r2SCAN predicts that the 189Os Mössbauer spectrum of OsCu2K2O6 [R-3m, #166] has a quadrupolar coupling constant at the Os nucleus of 0.37 mm/s, an Os-site Vzz of 0.51 ×10²¹ V/m² and an osmium electric field gradient (EFG) asymmetry parameter of 0.00.

r²SCAN+rVV10 gives Pt(SO4)2 [C2/m] (at 600 K) a frequency at which the normalised accumulated lattice thermal conductivity reaches 50% of 72 cm⁻¹.

r²SCAN+rVV10 predicts that Pm-3m YAg(100) with a Cmmm Nb5B6(010) overlayer has a separation work of 3.08 J/m².

r²SCAN with HSE06 band edges gives interstitial Ti in ferroelectric orthorhombic ZrO2 (at the chemical potential limit most favorable to the defect) (remark: further charges may be stable) a ΔHf (EF = E_VBM + Eg/2) of 0.33 eV.

r2SCAN gives PtIr3Zr4 [Pm, #6] a Pt-site Vzz of 15.7 ×10²¹ V/m² and a platinum electric field gradient (EFG) asymmetry parameter of 0.71.

r2SCAN predicts that HgAsF6Cl [C2, #5] has a Hg-site Vzz of -30.9 ×10²¹ V/m², a mercury electric field gradient (EFG) asymmetry parameter of 0.29, a magnitude of e²qQ/h at the Hg site of 289 MHz and a highest nuclear quadrupole resonance frequency of mercury of 147 MHz.

r2SCAN gives the 197Au Mössbauer spectrum of CrAu2FeS4 [P-3m1, #164] a quadrupole splitting ΔEQ of Au of -4.83 mm/s, an Au-site Vzz of -45.5 ×10²¹ V/m² and a gold electric field gradient (EFG) asymmetry parameter of 0.01.

r2SCAN predicts that SnHgAg2F8 [P2/m, #10] has a Hg-site Vzz of -42.3 ×10²¹ V/m², a mercury electric field gradient (EFG) asymmetry parameter of 0.58, a magnitude of e²qQ/h at the Hg site of 395 MHz and a highest nuclear quadrupole resonance frequency of mercury of 209 MHz.

r2SCAN predicts that RuRh2MgO6 [R3, #146] has a per-axis rms displacement of Mg atoms from equilibrium at 0 K of 0.049 Å, a per-axis rms displacement of Rh atoms from equilibrium at 0 K of 0.030 Å, a per-axis rms displacement of Ru atoms from equilibrium at 0 K of 0.030 Å and a per-axis rms displacement of O atoms from equilibrium at 0 K of 0.051 Å.

HSE06 gives electron carriers in Mo3Y2O12 [Pba2, #32] a (S²σ/τ)_max at T = 900 K of 8.2 ×10¹⁰ W/(m K² s).

r2SCAN predicts that the 193Ir Mössbauer spectrum of Al2IrMgBa [P4/mmm, #123] has a quadrupole splitting ΔEQ of Ir of 0.68 mm/s, an Ir-site Vzz of 4.42 ×10²¹ V/m² and an iridium electric field gradient (EFG) asymmetry parameter of 0.00.

r²SCAN with HSE06 band edges predicts that Hf on Mg's site in MgHf2O5 [Cmcm] has a trap level Et − Ev (0/2+) of 5.33 eV, a trap depth Ec − Et (0/2+) of 1.12 eV, an acceptor ionization energy (1−/0) of 5.38 eV, a trap depth Ec − Et (1−/0) of 1.07 eV, a trap level Et − Ev (2−/1−) of 5.59 eV and a trap depth Ec − Et (2−/1−) of 0.86 eV.

r²SCAN+rVV10 predicts that the 197Au Mössbauer spectrum of C13H9AuCl3N [P-1, #2] has a quadrupole splitting ΔEQ of Au of 1.38 mm/s, an Au-site Vzz of 12.3 ×10²¹ V/m² and a gold electric field gradient (EFG) asymmetry parameter of 0.60.

r²SCAN + SOC gives InCo2Sc3 [P4/mmm, #123] an indium orbital moment m_orb for S ∥ c of -0.003 μB and a m_orb(In) for M ∥ a of -0.002 μB.

r2SCAN gives the 197Au Mössbauer spectrum of AuMo2Hf3 [P4/mmm, #123] a quadrupole splitting ΔEQ of Au of -3.01 mm/s, an Au-site Vzz of -28.4 ×10²¹ V/m² and a gold electric field gradient (EFG) asymmetry parameter of 0.00.

r²SCAN+rVV10 gives the Sn(100)/rock salt-structured KBr(001) interface an interfacial separation of 3.55 Å.